Simulation summary

When MoSBr in F-43m, #216 is calculated with evGW0, the theoretical band gap is 1.86 eV.

When GaSbO<sub>4</sub> in P2/c, #13 (NM calculation) is calculated with r2SCAN+rVV10, the volume is 10.5 Å³ per atom.

We ran HSE06 hybrid DFT on Ba<sub>2</sub>YBiO<sub>6</sub> in C2/m, #12 and found that its theoretical least direct gap is 3.74 eV.

We ran r2SCAN+U on double perovskite La<sub>2</sub>MgMnO<sub>6</sub> and found that its largest atomic moment is 2.57 μB, its magnetisation is 0.00 T and its lead of parallel spins over the best other order is -3 meV per magnetic atom.

We ran r2SCAN meta-GGA on Pb<sub>2</sub>LuOsO<sub>6</sub> in P2<sub>1</sub>/c, #14 and found that its energy of formation is -1.88 eV per atom.

When Cs6BiH2I in Imm2 is calculated with r2SCAN+rVV10, the energy of formation is -0.69 eV per atom.

We ran r2SCAN meta-GGA on WNi3P2 in P21/m and found that its volume is 11.7 Å³ per atom.

We ran r2SCAN meta-GGA on Ta<sub>5</sub>Zn<sub>18</sub> in Pmmm, #47 (NM calculation) and found that its density is 9.93 g/cm³, its cohesive energy is 2.91 eV/atom and its states at Fermi level is 0.334 per eV per atom.

We ran HSE06 hybrid DFT on CaCuN in P4<sub>2</sub>/mmc, #131 and found that its theoretical band gap is 1.38 eV.

We ran r2SCAN+rVV10 on HgPt<sub>2</sub>I<sub>6</sub> in C2/c, #15 and found that its volume is 36.9 Å³ per atom.

When beta-cristobalite AlPO<sub>4</sub> is calculated with r2SCAN meta-GGA, the density is 1.93 g/cm³ and the cohesive energy is 5.89 eV/atom. In the lab, AlPO4 (trigonal, P3121) shows a density of 2.566 g/cm³ (293 K).

We ran r2SCAN meta-GGA on Li<sub>2</sub>Ba in I4<sub>1</sub>/amd, #141 and found that its net moment is 0.00 μB per atom.

We ran LDA against the same mixture on (PH4)(HF2) in P-421m (compare: mixture) and found that its energy in LDA above the mixture of its competing phases is -27 meV per atom.

When Ba<sub>2</sub>ZnH<sub>6</sub> in Fm-3m, #225 is calculated with r2SCAN meta-GGA, the density is 4.61 g/cm³, the energy above competing phases is 38 meV/atom and the cohesive energy is 2.65 eV/atom.

We ran r2SCAN meta-GGA on Ni<sub>2</sub>Mo<sub>5</sub>Se<sub>13</sub> in P-6m2, #187 and found that its density is 6.43 g/cm³, its energy above competing phases is 39 meV/atom, its cohesive energy is 4.13 eV/atom and its states at Fermi level is 0.13 per eV per atom.

When LuBS<sub>3</sub> in Pna2<sub>1</sub>, #33 is calculated with HSE06 hybrid DFT, the theoretical least direct gap is 3.31 eV.

We ran GGA-PBE on IrPtBe2 in Fm-3m and found that its density is 15.07 g/cm³, its energy above competing phases is -55 meV/atom, its cohesive energy is 5.78 eV/atom and its states at Fermi level is 0.19 per eV per atom.

We ran PBEsol, at 300 K with vibrations on HfIrAl in Pnma, #62 and found that its volume at 300 K with vibrations by PBEsol is 16.93 Å³ per atom.

When Cs<sub>2</sub>CdTe<sub>2</sub> in Ibam, #72 is calculated with GGA-PBE, the energy of formation is -0.92 eV per atom.

When YRh<sub>2</sub>Pb in Fm-3m, #225 is calculated with GGA-PBE, the energy of formation is -0.52 eV per atom.

When Ba2CoTaO6 in No. 12 is calculated with r2SCAN+U, the density is 7.36 g/cm³ and the energy above competing phases is 37 meV/atom.

When MnCl<sub>2</sub> in Pnma, #62 is calculated with a study of an altermagnet's splitting in HSE06 (with r2SCAN+U+rVV10's k-mesh correction), the mean altermagnetic splitting in HSE06 is 0.007 eV.

We ran r2SCAN meta-GGA on SrSi7P10 in P1 and found that its density is 2.69 g/cm³, its energy above competing phases is -5 meV/atom and its cohesive energy is 4.13 eV/atom.

When BaBeAsH in P3m1 is calculated with the learned potential PET-MAD, at its own relaxed structure and not DFT's, the volume in a learned potential, at its own relaxed structure is 18.44 Å³ per atom, the formation energy in a learned potential, at its own relaxed structures is -0.841 eV per atom and the energy above rivals in a learned potential, at its own relaxed structures is -33 meV per atom.